Computed values

PBEsol ΔSCF on r2SCAN+rVV10 geometries gives a C atom (bonded to H and 2 C) of intact adsorbed hexafluoroacetylacetone (enol) on β-Si3N4(0001) with 6.0 NH2 and 6.0 NH per nm² (coverage 0.67 per nm²) (remark: not checked against measurements; at best metastable, as a reacted form is lower) a ΔBE(C 1s) vs. C bonded to H and 2 C in Hhfac(g) of -4.01 eV.

HSE06 ΔSCF on r2SCAN+rVV10 geometries gives a C atom (in C5H5Mg; bonded to H and 2 C, and to Zn of the surface) of reacted MgCp2 (split into C5H5Mg (on O and Zn) and C5H5 (on In)) on bare non-crystalline InGaZnO4 (surface concentration Γ = 0.86 nm⁻²) (remark: not checked against measurements; one small patch, and a learned potential made the glass; other products may be lower) a C 1s BE shift from Cp2Mg vapor (reference atom: C bonded to H, 2 C and Mg) of 0.00 eV.